Simulation summary

compound & space group & system & method & result & lab value \\
\hline
K2In & P6/mmm, hexagonal & - & DFT-PBEsol & stiffness matrix element C13 3.28 GPa; stiffness matrix element C33 16.97 GPa; stiffness matrix element C44 2.65 GPa; polycrystalline Poisson's ratio ν (Hill average) 0.312; aggregate compressional wave velocity VP 2.389 km s⁻¹; transverse sound velocity vt of the polycrystalline aggregate 1.250 km s⁻¹ & - \\
SrS3 & P-42_1m, tetragonal & - & DFT-PBEsol & stiffness matrix element C13 21.69 GPa; stiffness matrix element C33 80.64 GPa; stiffness matrix element C44 28.91 GPa; polycrystalline Poisson's ratio ν (Hill average) 0.235; aggregate compressional wave velocity VP 4.886 km s⁻¹; transverse sound velocity vt of the polycrystalline aggregate 2.877 km s⁻¹ & - \\
Co4CuIn3 & P4/mmm, tetragonal & - & DFT-PBEsol & stiffness matrix element C13 129.9 GPa; stiffness matrix element C33 221.6 GPa; stiffness matrix element C44 96.45 GPa; maximum local spin moment 0.990 Bohr magnetons; polycrystalline Poisson's ratio ν (Hill average) 0.342; aggregate compressional wave velocity VP 4.743 km s⁻¹ & - \\
CaInAlF6 & P312, trigonal & - & DFT-PBEsol & stiffness matrix element C13 22.01 GPa; stiffness matrix element C33 28.10 GPa; stiffness matrix element C44 9.56 GPa; polycrystalline Poisson's ratio ν (Hill average) 0.363; aggregate compressional wave velocity VP 3.836 km s⁻¹; transverse sound velocity vt of the polycrystalline aggregate 1.781 km s⁻¹ & - \\
Li3In & I4/mmm & - & DFT-r2SCAN & stiffness matrix element C13 21.63 GPa; stiffness matrix element C33 33.99 GPa; stiffness matrix element C44 28.02 GPa; polycrystalline Poisson's ratio ν (Hill average) 0.250; aggregate compressional wave velocity VP 3.877 km s⁻¹; transverse sound velocity vt of the polycrystalline aggregate 2.238 km s⁻¹ & - \\
MoCo3Si2 & P4/mmm, tetragonal & - & DFT-r2SCAN & stiffness matrix element C13 199.7 GPa; stiffness matrix element C33 395.3 GPa; stiffness matrix element C44 147.0 GPa; maximum local spin moment 0.830 Bohr magnetons; polycrystalline Poisson's ratio ν (Hill average) 0.300; aggregate compressional wave velocity VP 7.097 km s⁻¹ & - \\
Fe5Ga & P4/mmm & - & DFT-r2SCAN & stiffness matrix element C13 127.5 GPa; stiffness matrix element C33 223.3 GPa; stiffness matrix element C44 87.77 GPa; maximum local spin moment 2.884 Bohr magnetons; polycrystalline Poisson's ratio ν (Hill average) 0.338 & - \\
SrAuBi & P-6m2, hexagonal & - & DFT-PBEsol & stiffness matrix element C13 15.81 GPa; stiffness matrix element C33 55.88 GPa; stiffness matrix element C44 14.02 GPa; polycrystalline Poisson's ratio ν (Hill average) 0.317; aggregate compressional wave velocity VP 2.824 km s⁻¹; transverse sound velocity vt of the polycrystalline aggregate 1.462 km s⁻¹ & - \\
SrCoNi3O8 & R-3m & - & DFT-PBEsol & stiffness matrix element C13 42.52 GPa; stiffness matrix element C33 118.8 GPa; stiffness matrix element C44 21.51 GPa; maximum local spin moment 0.226 Bohr magnetons; polycrystalline Poisson's ratio ν (Hill average) 0.315; aggregate compressional wave velocity VP 5.711 km s⁻¹ & - \\
CaPtPd2 & P4/mmm, tetragonal & - & DFT-r2SCAN & stiffness matrix element C13 108.2 GPa; stiffness matrix element C33 162.9 GPa; stiffness matrix element C44 65.10 GPa; polycrystalline Poisson's ratio ν (Hill average) 0.338; aggregate compressional wave velocity VP 4.146 km s⁻¹; transverse sound velocity vt of the polycrystalline aggregate 2.053 km s⁻¹ & - \\
BaSrSbI & R3m, rhombohedral & - & DFT-r2SCAN & stiffness matrix element C13 14.68 GPa; stiffness matrix element C33 30.85 GPa; stiffness matrix element C44 13.81 GPa; polycrystalline Poisson's ratio ν (Hill average) 0.257; aggregate compressional wave velocity VP 2.978 km s⁻¹; transverse sound velocity vt of the polycrystalline aggregate 1.704 km s⁻¹ & - \\
K2TeCl4I2 & I4/m, tetragonal & - & DFT-r2SCAN & stiffness matrix element C13 9.79 GPa; stiffness matrix element C33 21.41 GPa; stiffness matrix element C44 7.25 GPa; polycrystalline Poisson's ratio ν (Hill average) 0.289; aggregate compressional wave velocity VP 2.302 km s⁻¹; transverse sound velocity vt of the polycrystalline aggregate 1.253 km s⁻¹ & - \\
Rb2MgCl2Br2 & I4/mmm, tetragonal & - & DFT-r2SCAN & stiffness matrix element C13 11.06 GPa; stiffness matrix element C33 38.68 GPa; stiffness matrix element C44 5.19 GPa; polycrystalline Poisson's ratio ν (Hill average) 0.300; aggregate compressional wave velocity VP 3.283 km s⁻¹; transverse sound velocity vt of the polycrystalline aggregate 1.755 km s⁻¹ & - \\
Ag2CdSiSe4 & I-42m, tetragonal & - & DFT-r2SCAN & stiffness matrix element C13 47.77 GPa; stiffness matrix element C33 68.98 GPa; stiffness matrix element C44 17.19 GPa; polycrystalline Poisson's ratio ν (Hill average) 0.379; aggregate compressional wave velocity VP 3.699 km s⁻¹; transverse sound velocity vt of the polycrystalline aggregate 1.633 km s⁻¹ & - \\
wurtzite MgTe & P63mc & - & DFT-r2SCAN & stiffness matrix element C13 25.41 GPa; stiffness matrix element C33 62.63 GPa; stiffness matrix element C44 11.78 GPa; polycrystalline Poisson's ratio ν (Hill average) 0.341; aggregate compressional wave velocity VP 3.863 km s⁻¹; transverse sound velocity vt of the polycrystalline aggregate 1.898 km s⁻¹ & - \\
FeCoNi6 & P4/mmm, tetragonal & - & DFT (LDA) & stiffness matrix element C13 204.4 GPa; stiffness matrix element C33 348.7 GPa; stiffness matrix element C44 159.3 GPa; maximum local spin moment 2.675 Bohr magnetons; magnetocrystalline anisotropy K per atom (K > 0 for an easy axis) -0.029 meV atom⁻¹; MAE density (easy axis if positive) -0.461 MJ/m³ & - \\
AsAt3 & R-3, rhombohedral & - & r2SCAN+D3(BJ) & stiffness matrix element C13 6.41 GPa; stiffness matrix element C33 21.93 GPa; stiffness matrix element C44 6.97 GPa; polycrystalline Poisson's ratio ν (Hill average) 0.230 & - \\
CdNi2Al & P4/mmm, tetragonal & - & DFT-PBEsol & stiffness matrix element C13 131.2 GPa; stiffness matrix element C33 180.3 GPa; stiffness matrix element C44 93.72 GPa; polycrystalline Poisson's ratio ν (Hill average) 0.329; aggregate compressional wave velocity VP 5.258 km s⁻¹; transverse sound velocity vt of the polycrystalline aggregate 2.655 km s⁻¹ & - \\
hcp Cu & P63/mmc & - & DFT-r2SCAN & stiffness matrix element C13 100.6 GPa; stiffness matrix element C33 286.5 GPa; stiffness matrix element C44 46.08 GPa; polycrystalline Poisson's ratio ν (Hill average) 0.350; aggregate compressional wave velocity VP 5.048 km s⁻¹; transverse sound velocity vt of the polycrystalline aggregate 2.427 km s⁻¹ & Cu (Fm-3m): Poisson's ratio = 0.326, longitudinal speed of sound = 5010 m/s (298 K, rolled), transverse speed of sound = 2.27 km/s (approximate) \\
Mn2Rh3Ge & P-3m1 & at 6 GPa & DFT-HSE06 & stiffness matrix element C13 139.8 GPa; stiffness matrix element C33 372.8 GPa; stiffness matrix element C44 101.9 GPa; maximum local spin moment 4.191 Bohr magnetons; polycrystalline Poisson's ratio ν (Hill average) 0.289; aggregate compressional wave velocity VP 5.972 km s⁻¹ & - \\
Cu3TeS3F & R3m & - & DFT-r2SCAN & stiffness matrix element C13 46.84 GPa; stiffness matrix element C33 104.8 GPa; stiffness matrix element C44 12.43 GPa; polycrystalline Poisson's ratio ν (Hill average) 0.364; aggregate compressional wave velocity VP 4.409 km s⁻¹; transverse sound velocity vt of the polycrystalline aggregate 2.036 km s⁻¹ & - \\
Co3Al3Si & R-3m, rhombohedral & - & DFT-PBEsol & stiffness matrix element C13 88.34 GPa; stiffness matrix element C33 320.9 GPa; stiffness matrix element C44 84.17 GPa; maximum local spin moment 0.251 Bohr magnetons; polycrystalline Poisson's ratio ν (Hill average) 0.267; aggregate compressional wave velocity VP 7.386 km s⁻¹ & - \\
In2PAs & R-3m & - & DFT-r2SCAN & stiffness matrix element C13 26.36 GPa; stiffness matrix element C33 134.1 GPa; stiffness matrix element C44 26.63 GPa; polycrystalline Poisson's ratio ν (Hill average) 0.268; estimated Vickers hardness (empirical correlation) 4.666 GPa; aggregate compressional wave velocity VP 4.381 km s⁻¹ & - \\
MgCu2I4 & I-42m, tetragonal & - & DFT-r2SCAN & stiffness matrix element C13 17.05 GPa; stiffness matrix element C33 28.84 GPa; stiffness matrix element C44 13.89 GPa; polycrystalline Poisson's ratio ν (Hill average) 0.292; aggregate compressional wave velocity VP 2.744 km s⁻¹; transverse sound velocity vt of the polycrystalline aggregate 1.487 km s⁻¹ & - \\